DFT results

[DFT (r2SCAN)] HfZrTiN3 in Imm2, C substituting for N (site 1 of 3), 6.67% C: electronic DOS in a window of about ±0.4 eV centered on the Fermi energy = 0.358 states/eV per atom
[DFT (r2SCAN)] Ti2TaCo3 in Cm, #8: electronic DOS in a window of about ±0.4 eV centered on the Fermi energy = 0.876 states/eV per atom
[DFT-PBEsol] ordered CuMnAs0.5Sb0.5 in P4mm, #99, neutral arsenic vacancy, 24-atom cell: electronic DOS in a window of about ±0.4 eV centered on the Fermi energy = 0.476 states/eV per atom, spin polarization around the Fermi energy = 9.84 %, largest local spin magnetic moment μ_spin = 3.814 μB
[DFT-PBE] YB6 (yttrium hexaboride) in Pm-3m, #221, neutral carbon interstitial, 28-atom cell: electronic DOS in a window of about ±0.4 eV centered on the Fermi energy = 0.101 states/eV per atom
[DFT-PBEsol] Ti3C2F in P-4m2, #115, arsenic on the carbon site, 1 in 8: electronic DOS in a window of about ±0.4 eV centered on the Fermi energy = 0.673 states/eV per atom
[SCAN] Pd (palladium) (remark: doubtful): electronic DOS in a window of about ±0.4 eV centered on the Fermi energy = 1.568 states/eV per atom
[DFT-PBEsol] ordered Ge0.75Sn0.25 in P3m1, #156, manganese on the germanium site (next to 1 Ge and 3 Sn), 1 in 27: electronic DOS in a window of about ±0.4 eV centered on the Fermi energy = 0.153 states/eV per atom, spin polarization around the Fermi energy = 6.58 %, total magnetic moment per cell = 3.374 μB, largest local spin magnetic moment μ_spin = 3.151 μB
[TPSS] ordered Sn0.125Ge0.625Si0.25 in R3m, #160, neutral silicon antisite on the germanium site (site 4 of 5), 32-atom cell: electronic DOS in a window of about ±0.4 eV centered on the Fermi energy = 0.077 states/eV per atom